First-principles data

Formula & System & Theory & Remark & Shortest adsorbate-to-substrate B–Ir bond distance [angstrom] & Shortest adsorbate-to-substrate H–Ir bond distance [angstrom] & Longest B-H bond length in the adsorbate [angstrom] \\
\hline
BH$_{3}$ adsorbate on Ir(111) precovered with acetylacetonate (acac) at an areal density of 3.1 nm⁻² & 1.61 nm² cell, acac: acetylacetonate & rev-vdW-DF2 & an adsorbed state may be short-lived; the layer has a lower arrangement that the search missed; the search may have missed a lower arrangement of the layer & 2.12 & 1.80 & 1.34 \\